Calculated properties

| formula | symmetry | case | method | change of the net moment by a vacancy [μB] |
|---|---|---|---|---|
| zincochromite (zinc chromite) | - | neutral O vacancy (VO) | r2SCAN meta-GGA | 0.00 |
| RhTcTi2 | Fm-3m | neutral Ti vacancy (VTi) | r2SCAN meta-GGA | 0.00 |
| BeZnTe2 | P-4m2 | neutral Te vacancy (VTe) | r2SCAN+rVV10 | 0.00 |
| Bi2GeS4 | R-3m | neutral Ge vacancy (VGe) | r2SCAN+rVV10 | 0.00 |
| CsMo3Se3 | P63/m | neutral Se vacancy | r2SCAN meta-GGA | 0.00 |
| HgBa2I6 | P2_1/c | neutral I vacancy (VI) | r2SCAN+rVV10 | 1 |
| anatase-type zirconium oxide | - | neutral O vacancy (VO) | r2SCAN meta-GGA | 0.00 |
| Zn3BeTe4 | I-42m | neutral Te vacancy | r2SCAN+rVV10 | 0.00 |
| M-type GdTaO4 | C2/c | neutral Ta vacancy | r2SCAN meta-GGA | 1 |
| In3Hg2Ag3Te8 | P-4 | neutral Ag vacancy (VAg) | r2SCAN+rVV10 | 0.00 |
| In2Au2Mg | Pmmn | neutral Mg vacancy (VMg) | r2SCAN meta-GGA | 0.00 |
| TiCu4S4 | I-42m | neutral Cu vacancy (VCu) | r2SCAN meta-GGA | 0.00 |
| Ga2Zn3CdAg2S8 | P1 | neutral Ag vacancy (VAg) | r2SCAN meta-GGA | 0.00 |
| Fe3Ni | Cmmm | neutral Ni vacancy | r2SCAN meta-GGA | -0.15 |
| Ga2BaSiSe6 | P1 | neutral Se vacancy (VSe) | r2SCAN meta-GGA | 0.00 |
| BaY2Se3 | P-3m1 | neutral Se vacancy | r2SCAN+rVV10 | 0.00 |
| Zr6ON | R-3 | neutral N vacancy | r2SCAN meta-GGA | 0.00 |
| AgZn2InTe4 | I-4 | neutral Te vacancy | r2SCAN+rVV10 | 0.00 |
| AlPdGd | Pnma | neutral Pd vacancy (VPd) | r2SCAN meta-GGA | 0.26 |
| Bi2SbSe3 | P-3m1 | neutral Bi vacancy (VBi) | r2SCAN+rVV10 | 0.00 |
| Al5Sb3Te3 | Cm | neutral Te vacancy (VTe) | r2SCAN+rVV10 | 0.00 |
| Co4Fe | I4/m | neutral Co vacancy (VCo) | r2SCAN meta-GGA | -2 |
| MgFe2O9As2 | Pnma | neutral O vacancy (VO) | r2SCAN+U | 0.00 |
| ZrSc5N6 | C2/m | neutral N vacancy (VN) | r2SCAN meta-GGA | 0.00 |
| In2AgNa3 | Fd-3m | neutral In vacancy (VIn) | r2SCAN meta-GGA | 0.22 |
| InGeS3 | P-31m | neutral S vacancy | HSE06+D3 | 0.00 |
| RbSb2Se4 | P-1 | neutral Se vacancy (VSe) | r2SCAN+rVV10 | 0.00 |
| AlTi4SiN2 | P-6m2 | neutral N vacancy (VN) | r2SCAN meta-GGA | 0.00 |
| Sr2Pd12Si7 | P-6 | neutral Pd vacancy | r2SCAN meta-GGA | 0.00 |
| double perovskite AlSr2SbO6 | - | neutral O vacancy (VO) | r2SCAN meta-GGA | 0.00 |
| wurtzite-stannite SnHgAg2Se4 | - | neutral Se vacancy (VSe) | r2SCAN+rVV10 | 0.00 |
| BiMg2N | Cmcm | neutral N vacancy (VN) | r2SCAN meta-GGA | 0.00 |